{"formula": "fluorinated monoclinic HfO2(-111), with 18.3 F per nm², after 4.6 exchanges per nm² of O for 2 F", "case": "one impact of a neutral 50 eV Ar atom, incident along the normal, on a line that passes 0.85 Å from F 2.1 Å below the top and 1.61 Å from Hf 2.9 Å below the top, slab at 0 K, depths below the host's highest atom, negative above it", "xc": "r2SCAN molecular dynamics", "remark": "one trajectory, not a mean", "potential energy gain after 0.8 fs [eV]": -0.03, "potential energy gain after 5 fs [eV]": -0.04, "potential energy gain after 9.2 fs [eV]": -0.03, "potential energy gain after 13.4 fs [eV]": 0.16, "potential energy gain after 17.6 fs [eV]": 1.27, "potential energy gain after 21.9 fs [eV]": 6.45}
{"formula": "modified H:Si(110), 1 ML H on top Si sites plus 1.6 H per nm²", "case": "recoil ejection of SiH2 from the surface, single trajectory, recoil energy 6.839 eV, whole SiH₂ group kicked along the outward surface normal, 2 Si–Si bonds to the surface, group's Si atom 1.30 Å below the topmost atom, 1.25 nm² cell, 0 K", "xc": "r2SCAN molecular dynamics", "potential energy gain after 8.22 fs [eV]": 0.80, "potential energy gain after 17.37 fs [eV]": 2.35, "potential energy gain after 28.11 fs [eV]": 3.90, "potential energy gain after 42.12 fs [eV]": 5.03, "potential energy gain after 65.56 fs [eV]": 5.80}
{"formula": "bare α-quartz SiO2(0001), closed by siloxane bridges", "case": "one impact of a neutral 50 eV Ar atom, incident along the normal, on a line that passes 1.66 Å from O at the top and 1.59 Å from O 0.2 Å below the top, slab at 0 K, depths below the host's highest atom, negative above it", "xc": "r2SCAN molecular dynamics", "remark": "the total energy wasn't well conserved; one trajectory, not a mean", "potential energy gain after 549.8 fs [eV]": 7.60}
{"formula": "(2×1)-O phase on Mo(110), with half a monolayer of O in threefold hollow sites", "case": "one impact of a neutral 15 eV Ar atom, impact along the surface normal, aimed at 0.1 Å from the centre of the broadest gap between the top-lying atoms, b = 1.57 Å relative to Mo 0.1 Å below the top and b = 1.60 Å relative to Mo 0.1 Å below the top, slab at 0 K, depths from the host's highest atom, sign negative above it", "xc": "r2SCAN molecular dynamics", "remark": "one trajectory, not a mean", "potential energy gain after 183.1 fs [eV]": 4.16}
{"formula": "α-Al₂O₃ (0001) surface after substituting 2 Cl for O at 2.9 per square nanometre, starting from the bare surface", "case": "recoil ejection of AlCl from the surface, kick along the outward normal to the group fragment of 1 Al and 1 Cl as a whole, which has 2 Al-O and 2 Al-Cl bonds to the surface and whose Al lies 1.64 Å below the highest atom, 1.37 nm² cell at 0 K, one trajectory after a recoil of 9.496 eV", "xc": "r2SCAN molecular dynamics", "remark": "may be off, as the trajectory didn't conserve energy well", "potential energy gain after 104.2 fs [eV]": 5.32, "potential energy gain after 127.23 fs [eV]": 5.26, "potential energy gain after 149.17 fs [eV]": 6.24}